According to rev-vdW-DF2, the band of the Si-O stretch of O bonded to Hf and Si (mixed with the Hf-O stretch of O bonded to Hf and Si; one mode per cell) at the reacting site before the step O-HfCl3* + MeOH → O-HfCl2(OMe)* + HCl (earlier: HfCl4 binds at O-H and loses Cl as HCl) on OH-terminated α-cristobalite SiO2(101) with 4.9 single Si-OH groups per nm² (cell covering 1.6 square nanometres) (remark: such values missed their lab check in r2SCAN+rVV10) has a ν̃_harm of 997 cm-1.